Ti2Nb2Ru [I4/mmm] was studied in PET-OMat-S (machine-learned potential), where its formation energy from the elements equals -0.26 eV atom⁻¹. P2PbZn [No. 122] ((001) plane strained biaxially by +3%) was studied in HISS, where its computed bandgap energy equals 0.71 eV. CaHf2Ir2 [No. 69] was studied in MS1, where its atomic volume equals 21.6 Å³ per atom. Pt2Se7TeZr2 [No. 156] was studied in DFT (LDA) (remark: doubtful: it includes the strain energy of another functional's geometry), where its formation energy from the elements equals -0.85 eV atom⁻¹. Au2HgSSe3Sn [No. 8] was studied in DFT-HSE06 (remark: doubtful: the k-points may have missed a band edge, or a crossing of bands), where its computed bandgap energy equals 0.29 eV. Within optPBE-vdW, CrMn2Ni [No. 225] ((001) plane strained biaxially by +1.2%) (remark: doubtful) is found to have a computed bandgap energy of 0.00 eV. IrPtRhTi [No. 47] (ε_[100] = -1.5%, uniaxial) was studied in DFT-HSE06, where its minimum optical phonon frequency ω_min at the Γ point (imaginary modes negative) equals 124.1 cm^-1. Within DFT-PBEsol, ordered In0.5Al0.5N [No. 156] (ε_[0001] = +0.5%, uniaxial) (remark: without LO-TO splitting) is found to have a highest Γ-point phonon frequency of 702 cm^-1.